Within DFT-r2SCAN, W2MoTa [Fm-3m] is found to have a ΔE_f of -0.07 eV atom⁻¹.
Within optB86b-vdW, ordered InAs0.8P0.2 [Imm2] (remark: doubtful: it includes the strain energy of another functional's geometry) is found to have a ΔE_f of -0.18 eV atom⁻¹.
Within DFT-PBEsol, Bi2CdEu2 [Cmc2_1] is found to have a ΔE_f of -0.73 eV atom⁻¹.
Within PET-MAD-S 1.6 (machine-learned potential), Ti2CdC [P63/mmc] is found to have a ΔE_f of -0.67 eV atom⁻¹.
Zn2Pt2Si [P-3m1] was studied in DFT-HSE06 (remark: doubtful: it includes the strain energy of another functional's geometry), where its ΔE_f equals -0.60 eV atom⁻¹.
Within DFT (LDA), NbNi2 [Cmcm] (remark: doubtful: it includes the strain energy of another functional's geometry) is found to have a ΔE_f of -0.25 eV atom⁻¹.
Within MACE-MPA-0 (machine-learned potential), YAuGa [P63/mmc] is found to have a ΔE_f of -0.81 eV atom⁻¹.
ordered RhIn0.2Al0.8 [P4/mmm] was studied in optB86b-vdW (remark: doubtful: it includes the strain energy of another functional's geometry), where its ΔE_f equals -0.94 eV atom⁻¹.